Task: estimate the DFT-r2SCAN result for the (20-23) surface of CaInSn in P63mc.
Answer: γ_surf 0.52 J/m²

Q: What does DFT-r2SCAN give for RbKTiMoN₄ in Pca2₁?
A: The average volume per atom is 17.6 Å³/atom.

Task: estimate the DFT-r2SCAN result for MgHf2N3 in Cmmm.
Answer: smallest principal plasma frequency ħω_p 5.15 eV, ω_p,mid/ω_p,max (principal values) 0.91, solar absorptance α_s (flat surface) 44 %, daylight transmittance at a film thickness of 200 nm 7 %, negative of the ratio of the real to the imaginary part of the permittivity at 555 nm 0.00 and spectral reflectance at 555 nm 26 %

Task: estimate the r²SCAN+rVV10 result for Si13Se2 in P-4m2.
Answer: bulk modulus B 54 GPa

Task: estimate the r²SCAN+U result for CrIr₂V₃O₁₂ in Cmm2 (remark: the magnetic order is undecided).
Answer: magnetic moment 0.00 μB/atom

Q: What does DFT-r2SCAN give for Mo₃Te₃I in R3̄?
A: The E_f is -0.33 eV atom⁻¹.

Task: estimate the r²SCAN+rVV10 result for HfSn₂SeS₃ in Pnma.
Answer: average volume per atom 24.4 Å³/atom

Q: What does r²SCAN, of the electrons alone, at long wavelengths give for Li₂TiS₃ in Fddd?
A: The n_max − n_min is 0.360 and the real part of the refractive index is 3.017.